[r2SCAN] LiNbTeO6 (R3): total magnetic moment per atom = 0.00 Bohr magnetons per atom
[r2SCAN] Ir2B (Pnnm): total magnetic moment per atom = 0.00 Bohr magnetons per atom
[r2SCAN] Ac2Be2O5 (C2/c): total magnetic moment per atom = 0.00 Bohr magnetons per atom
[r2SCAN] Ca2ZnAl2GeSi2 (P3m1): total magnetic moment per atom = 0.00 Bohr magnetons per atom
[r2SCAN] Mg4ZnS5 (I4/m): total magnetic moment per atom = 0.00 Bohr magnetons per atom
[r2SCAN+U] Ni21OsO22 (P-1): total magnetic moment per atom = 0.05 Bohr magnetons per atom
[r2SCAN] Cs2Ba2HfNb2O10 (I4/mmm): total magnetic moment per atom = 0.00 Bohr magnetons per atom
[HSE06] NaInSi2P4 (I-4): total magnetic moment per atom = 0.00 Bohr magnetons per atom
[r2SCAN+rVV10] HgZnTe2 (I-42d): total magnetic moment per atom = 0.00 Bohr magnetons per atom
[r2SCAN] Fe4CoZn4 (I4/mmm): total magnetic moment per atom = 1.36 Bohr magnetons per atom
[r2SCAN] Sc3Rh5B2 (P4/mbm): total magnetic moment per atom = 0.00 Bohr magnetons per atom
[HSE06] Ga27As25N2 (P1): total magnetic moment per atom = 0.00 Bohr magnetons per atom
[r2SCAN] Zn23GaCr7TaN32 (Cm): total magnetic moment per atom = 0.00 Bohr magnetons per atom
[r2SCAN] Nb3Co2Si (Fd-3m): total magnetic moment per atom = 0.40 Bohr magnetons per atom
[r2SCAN] ZrPtSi (Pnma): total magnetic moment per atom = 0.00 Bohr magnetons per atom
[r2SCAN] BaSrSmGaS5 (Ima2) (remark: 4f moments left out): total magnetic moment per atom = 0.00 Bohr magnetons per atom